Simulation summary

formula	case	theory	remark	result
gaseous AlH(PH3)	name: hydrido(phosphine)aluminium	G0W0@ωB97X-D3(BJ)//ωB97X-D3(BJ)	not checked against measurements	EB of occupied level 2 (numbered from the HOMO, degenerate levels grouped) 10.2 eV; EB of occupied level 3 (numbered from the HOMO, degenerate levels grouped) 13.4 eV; EB of occupied level 4 (numbered from the HOMO, degenerate levels grouped) 14.6 eV; EB of occupied level 5 (numbered from the HOMO, degenerate levels grouped) 14.7 eV; EB of occupied level 6 (numbered from the HOMO, degenerate levels grouped) 21.8 eV
gaseous SbH2(OEt)	name: ethoxodihydridoantimony	G0W0@ωB97X-D3(BJ)//ωB97X-D3(BJ)	not checked against measurements	EB of occupied level 2 (numbered from the HOMO, degenerate levels grouped) 10.3 eV; EB of occupied level 3 (numbered from the HOMO, degenerate levels grouped) 11.1 eV; EB of occupied level 4 (numbered from the HOMO, degenerate levels grouped) 12.2 eV; EB of occupied level 5 (numbered from the HOMO, degenerate levels grouped) 13.5 eV; EB of occupied level 6 (numbered from the HOMO, degenerate levels grouped) 13.5 eV; EB of occupied level 7 (numbered from the HOMO, degenerate levels grouped) 14.1 eV